## gold copper gallium sulfide AuCu2GaS4 (I-42m), +2% biaxial strain in the (001) plane
MS2 results
DOS within ~0.2 eV of EF: 0.635 states/eV per atom

## cubic K2TeBr6 (Fm-3m)
DFT (r2SCAN) results
directionally averaged hole effective mass (harmonic mean): 1.496 m0

## intermetallic WRu2Pt (Amm2), -1% biaxial strain in the (001) plane
hybrid DFT (HSE06) results
calculated VBM–CBM gap: 0.0 eV

## magnesium cadmium zinc telluride MgCd2ZnTe4 (R3m), R3m order with 20% unlike pairs
DFT (r2SCAN) results
heat of formation: -0.7 eV per atom

## intermetallic TiWNi2Al4 (Pmm2)
PET-OMat-S (machine-learned potential) results
heat of formation: -0.3 eV per atom

## calcium manganese antimonide CaMnSb2 (P4/nmm)
Hartree-Fock results
magnetic moment per atom: 0.0 μ_B/atom

## ordered Al0.25Ga0.75N (Pmm2)
DFT (r2SCAN) results
calculated density: 5.429 g cm⁻³
avg. NN distance rNN: 1.918 Å
lattice constant a: 3.162 Å
b-axis length: 6.325 Å
lattice parameter c: 4.469 Å
mean Al-site bond distance (CN = 4): 1.893 Å

## intermetallic Ni3Pd (I4/mmm), spins ferromagnetic
hybrid DFT (HSE06) results
calculated VBM–CBM gap: 0.0 eV

## Li3SbSSe3 (R3m)
DFT-PBEsol results
heat of formation: -0.7 eV per atom

## TiNi6Ge6 (P6/mmm)
DFT (r2SCAN) results
cell volume per atom: 13 Å³/atom

## stannite Cu2ZnGeS4
revM06 results
remark: doubtful: it includes the strain energy of another functional's geometry
configurational energy (I-4 ordering taken as zero): 6.435 meV per atom

## Pb4SnS4Te (I4mm), -0.5% uniaxial strain along [100]
DFT-PBEsol results
average electron effective mass: 0.17 m0

## intermetallic Pd3Co2In2 (C2/m), +3% biaxial strain in the (100) plane
DFT-PBEsol results
lattice constant a: 8.184 Å
b-axis length: 4.198 Å
lattice parameter c: 6.294 Å
calculated density: 10.47 g cm⁻³
avg. NN distance rNN: 2.547 Å
shortest Pd–X distance (X in the first shell): 2.682 Å

## Mg2SnCdSe4 (C2/m), -1.5% biaxial strain in the (010) plane
DFT-PBEsol results
cell volume per atom: 22 Å³/atom

## BaYLiSe3 (P21/m)
hybrid DFT (HSE06) results
lattice constant a: 8.825 Å
b-axis length: 4.224 Å
lattice parameter c: 9.221 Å
calculated density: 4.703 g cm⁻³
avg. NN distance rNN: 2.760 Å
conventional unit cell angle β: 105.1 deg

## scandium tin telluride Sc4SnTe3 (Pm-3m)
DFT-PBEsol results
incompressibility: 71 GPa

## intermetallic MnCrAl6 (P4/mmm)
DFT (r2SCAN) results
magnetic moment per atom: 0.6 μ_B/atom

## Y4Zn2Al (R-3m)
DFT-PBEsol results
elastic modulus C33: 98.80 GPa
elastic modulus C44: 25.10 GPa
ν (Hill average): 0.295
aggregate compressional wave velocity VP: 4.100 km s⁻¹
vt (polycrystal): 2.209 km s⁻¹
elastic Debye temperature θD: 254.2 K

## intermetallic PaRu2In (Fm-3m), +1.6% biaxial strain in the (001) plane
DFT-PBEsol results
remark: doubtful: the average over energy may be far from the value at the Fermi level itself, and can even change the other way
DOS within ~0.2 eV of EF: 0.853 states/eV per atom
average Fermi velocity: 1.721 10⁵ m/s

## TaCoIr (Cmmm)
DFT (r2SCAN) results
calculated density: 17.18 g cm⁻³
avg. NN distance rNN: 2.585 Å

## Mg2Cu4SiGeS6Se2 (Cm), at 20 GPa
hybrid DFT (HSE06) results
average electron effective mass: 0.42 m0

## zirconium tantalum carbide ZrTa3C4 (Pm-3m), on the lattice of Ta3MoC4
TM results
DOS within ~0.2 eV of EF: 0.270 states/eV per atom

## intermetallic MnFe4Pt3 (Pmm2)
HSEsol results
remark: not the ground state
calculated VBM–CBM gap: 0.0 eV

## C2N2S3 (Pnma), at 6 GPa
HSE12s results
remark: doubtful
average electron effective mass: 0.71 m0

## Cs2AgCoCl6 (P-3m1)
DFT (LDA) results
heat of formation: -1.5 eV per atom

## gadolinium cobalt germanide GdCoGe3 (Cmmm)
hybrid DFT (HSE06) results
calculated VBM–CBM gap: 0.0 eV

## La2Li2HfZrPt4 (C222)
DFT (r2SCAN) results
DOS within ~0.2 eV of EF: 0.645 states/eV per atom
GH: 17.26 GPa
E_Hill: 48.97 GPa
ν (Hill average): 0.419
aggregate compressional wave velocity VP: 3.414 km s⁻¹
vt (polycrystal): 1.275 km s⁻¹

## intermetallic NiAg2Cu3Sn6 (P3m1)
DFT-PBEsol results
cell volume per atom: 19 Å³/atom

## zirconium platinum sulfide ZrPtS4 (P2/m)
HSE06+D3 results
lattice constant a: 5.907 Å
b-axis length: 3.598 Å
lattice parameter c: 5.914 Å
calculated density: 5.479 g cm⁻³
avg. NN distance rNN: 2.432 Å

## intermetallic Ag7Cu2Sn3 (P3m1)
PET-OMat-S (machine-learned potential) results
incompressibility: 73 GPa

## lanthanum silver gold germanide La4AgAuGe4 (Cm)
AM05 results
DOS within ~0.2 eV of EF: 0.690 states/eV per atom

## intermetallic MnRh2Pb4 (P4/mmm)
MACE-MPA-0 (machine-learned potential) results
remark: not the ground state
elastic modulus C44: 16.45 GPa
highest Γ-point phonon frequency of the simulation cell: 129.2 cm^-1
ν (Hill average): 0.357
aggregate compressional wave velocity VP: 2.942 km s⁻¹
vt (polycrystal): 1.386 km s⁻¹
elastic Debye temperature θD: 164.7 K